DFT results

Formula & Case & Theory & Remark & Result \\
\hline
α-cristobalite SiO₂(101) at a single-silanol coverage of 4.9 groups/nm² & etch step (*O)3SiF + HF(g) → (*O)2SiF2 + *OH (HF breaking the Si-O back bond; biaxially strained by +4%), 1.76 nm² cell & transition-state theory on HSE06-D3(BJ)//r²SCAN+rVV10 & r2SCAN+rVV10 missed its lab check on barriers; a higher saddle may lie on the way & common logarithm of the rate in s⁻¹ per empty site for crossing the barrier from the gas at 1 Torr and 250 °C -6.4; common logarithm of the rate in s⁻¹ per empty site for crossing the barrier from the gas at 1 Torr and 600 °C -2.8; log10 of the rate constant in s⁻¹ for passage from the adsorbed state through the TS at 25 °C -14.5; log10 of the rate constant in s⁻¹ for passage from the adsorbed state through the TS at 250 °C -2.9; log10 of the rate constant in s⁻¹ for passage from the adsorbed state through the TS at 600 °C 3.3 \\
hydrogen-terminated silicon (111) with one Si-H bond per top-layer atom & etch step (*Si)SiBr3 + HBr(g) → *SiH + SiBr4(g) (HBr breaking the last Si-Si back bond; once the site has reacted with 2 HBr), 1.15 nm² cell & transition-state theory on rev-vdW-DF2//r²SCAN+rVV10 & r2SCAN+rVV10 missed its lab check on barriers & common logarithm of the rate in s⁻¹ per empty site for crossing the barrier from the gas at 1 Torr and 25 °C -15.5; common logarithm of the rate in s⁻¹ per empty site for crossing the barrier from the gas at 1 Torr and 250 °C -7.4; common logarithm of the rate in s⁻¹ per empty site for crossing the barrier from the gas at 1 Torr and 600 °C -2.9; log10 of the rate constant in s⁻¹ for passage from the adsorbed state through the TS at 25 °C -9.4; log10 of the rate constant in s⁻¹ for passage from the adsorbed state through the TS at 250 °C 0.1 \\